DFT results

| crystal | symmetry | method | result |
|---|---|---|---|
| Ag2CdSnSe2S2 | C2, No. 5 | G₀W₀@r2SCAN (with r2SCAN's spin-orbit coupling added) | calculated min. direct gap (G0W0, incl. SOC) 0.98 eV; calculated G₀W₀+SOC gap difference E_g(direct) − E_g(fundamental) 0.00 eV |
| columbite CdTa2O6 | - | r2SCAN+rVV10 | K_0 155 GPa |